Computed values

Lead incorporated on the aluminum sublattice (PbAl) in B2 nickel monoaluminide (on 1 of 16 sublattice sites) was studied in PBE, where its DOS near EF (about ±0.4 eV) equals 0.426 states/eV per atom.
BaPd2PSb (Cm, #8) was studied in PBEsol, where its DOS near EF (about ±0.4 eV) equals 0.435 states/eV per atom.
Within PBE, CSi2 (P3m1) is found to have a DOS near EF (about ±0.4 eV) of 0.218 states/eV per atom.
Y3InP2N2 (P4/mmm) was studied in r²SCAN, where its DOS near EF (about ±0.4 eV) equals 0.146 states/eV per atom.
Within r²SCAN, ScTaRu2Si2 (Pmn21, #31) is found to have a DOS near EF (about ±0.4 eV) of 0.430 states/eV per atom.
Within PBEsol, N substituting for C (site 2 of 3) in TaTi4C5 (R-3m) (20% N) is found to have a DOS near EF (about ±0.4 eV) of 0.281 states/eV per atom.
Platinum incorporated on the cobalt sublattice (PtCo) in MoCoAl10 (R-3, #148) (on 1 of 4 sublattice sites) was studied in LDA, where its DOS near EF (about ±0.4 eV) equals 0.465 states/eV per atom.
Mo4FeCoB4 (P4/m, #83) was studied in PBE+D2, where its DOS near EF (about ±0.4 eV) equals 0.630 states/eV per atom, its spin polarization near the Fermi level equals -8.29 % and its largest local spin magnetic moment μ_spin equals 1.889 Bohr magnetons.